First-principles data

InGaAsSb (Pmm2) by DFT-LDA -> B0 57 GPa
NbW3Ge2Si6 (Cm) by PET-MAD-S 1.6 (machine-learned potential) -> B0 181 GPa